With DFT-r2SCAN, we obtain for the 30° Shockley partial in Si (Fd-3m) (Burgers vector 1/6⟨112⟩, line along ⟨110⟩, glide plane (111), core structure: glide set, with its core atoms paired along the line, dipole array with cores 18 Å apart) (remark: not checked against measurements) an E_core + Eel + ESF per unit length of dislocation of 0.423 eV/Å, a coefficient of ln(R/rc) in the elastic energy per unit length of 0.174 eV/Å and an excess volume per unit length, ΔV/L of 1.1 Å³/Å.
With dielectric-dependent r²SCAN hybrid on r²SCAN geometries, we obtain for the 30-degree Shockley partial in cubic cadmium telluride (F-43m, no. 216) (Burgers vector 1/6⟨112⟩, line along ⟨110⟩, glide plane (111), core structure: shuffle set, without the glide set's core column, dipole array with cores 21 Å apart) (remark: not checked against measurements; the cell has little or no gap, so it may not be converged) a total energy per unit length of dislocation line, E_core + Eel + ESF, Cd/Te core average of 0.473 eV/Å.
With dielectric-dependent r²SCAN hybrid on r²SCAN geometries, we obtain for the non-dissociated 60° dislocation in cubic gallium(III) phosphide (F-43m, no. 216) (Burgers vector 1/2⟨110⟩, line along ⟨110⟩, glide plane (111), core structure: glide set, with a 5/7 ring and a single period, dipole array with cores 19 Å apart) (remark: not checked against measurements) a dislocation line energy (core + elastic), average of the Ga and P cores of 1.127 eV/Å.
With dielectric-dependent r²SCAN hybrid on r²SCAN geometries, we obtain for the interstitial Frank partial in cubic zinc sulphide (F-43m, no. 216) (Burgers vector b = 1/3⟨111⟩, dislocation line ∥ ⟨110⟩, stacking fault plane (111), most stable core found, periodic dipole array, core–core distance 19 Å) (remark: not checked against measurements) a total energy per unit length of dislocation line, E_core + Eel + ESF, S/Zn core average of 1.088 eV/Å.